First-principles data

Compound, Case, Method, Remark, "EB(Rh 3d5/2) (EF = 0, calibrated to one experimental line) [eV]", Rh 3d5/2 BE shift from the substrate signal [eV], "Rh 3d5/2 CLS in the initial-state approximation, relative to the substrate peak [eV]", ΔBE_final(Rh 3d5/2) vs. substrate peak [eV]
bare Rh(111), "surface Rh atom (bonded to 9 Rh, and to Ru of the adsorbate; level with the adsorbate-free surface's top heavy atom; one of 3 alike) beside intact adsorbed RuCp2, coverage 1.01 per nm²", r2SCAN ΔSCF on r2SCAN+rVV10 geometries, "its lab check passed, but had no case like this; partly dissociated, with a bond stretched by over 18%; at best metastable, as a reacted form is lower", 307.04, -0.18, -0.24, 0.06